DFT results

demicheleite-(Cl) (BiSCl) (Pnma); r²SCAN+D3(BJ); effective mass of electrons 0.67 m_0
2H-CuScO2 (P63/mmc, hexagonal), +0.75% axial strain in the [0001] direction; PBEsol (remark: doubtful); directionally averaged hole effective mass (harmonic mean) 1.956 m_0
Ti3Nb3Pd2 (R32); r²SCAN; 589 nm reflectivity 69.36 %; refractive index at a wavelength of 589 nm 2.877; 589 nm extinction coefficient 4.746; refractive index at a wavelength of 193 nm 1.118; 193 nm extinction coefficient 2.527
Zr2WVC4 (R-3m, rhombohedral); r²SCAN; formation enthalpy -0.63 eV/atom
Zr6CO2 (P-31m, trigonal); r²SCAN+rVV10; formation enthalpy -1.57 eV/atom
UCo5Si3 (P4/mmm), +2.25% biaxial strain in the (001) plane; PBEsol+SOC; theoretical bandgap 0.00 eV
tantalum pentoxide (Cmmm, orthorhombic), initial space group Cmmm; LDA (remark: doubtful: it includes the strain energy of another functional's geometry); formation enthalpy -3.16 eV/atom [experimental value: Ta2O5 (phase not stated): formation enthalpy = -488.8 kcal/mol (298 K, combustion calorimetry)]
Sc2Y2O (P4/mmm, tetragonal), at p = 4 GPa; rev-vdW-DF2; DOS near EF (about ±0.2 eV) 1.043 states/eV per atom
NiTa (Pm-3m, cubic), in the TaCu lattice; optB88-vdW; magnetic moment per atom 0.00 μB/atom
PdPtCo2 (P4/mmm, tetragonal), -0.5% axial strain in the [001] direction; SevenNet-l3i5 (machine-learned potential); cell volume per atom 13.5 Å3/atom
monoclinic indium germanate, applied [001]–[010] shear of +3%; PBEsol; effective mass of electrons 0.24 m_0
Ir3MoTi4 (I4/mmm, tetragonal); PBEsol; C33 402.9 GPa; C44 100.5 GPa; νH 0.342; longitudinal wave speed cL in a polycrystal 5.334 km s⁻¹; vt (polycrystal) 2.612 km s⁻¹; Debye temperature from elastic constants 357.0 K
manganese aluminum (Pm-3m, cubic), +2.4% equibiaxial strain in (001), other strain components zero; HSE06; magnetic moment per atom 1.87 μB/atom
GaCuSiTe4 (I-4, tetragonal); PBEsol; C13 29.89 GPa; C33 53.26 GPa; C44 31.38 GPa; νH 0.252; longitudinal wave speed cL in a polycrystal 3.374 km s⁻¹; vt (polycrystal) 1.942 km s⁻¹
MgHgZn2O4 (I-42m); PBEsol+U; theoretical bandgap 0.73 eV
C9H8BrNS (P-1, triclinic); rVV10; formation enthalpy -0.02 eV/atom